Simulation summary

| Compound | Space group | Theory | Density [g/cm³] | Mean distance to the nearest neighbour [Å] | Lattice constant a [Å] | Mean distance from the Si site to its 6 nearest neighbours [Å] |
|---|---|---|---|---|---|---|
| Bi2Si2O7 | Fd-3m | DFT-HSE06 | 8.154 | 1.930 | 9.847 | 1.854 |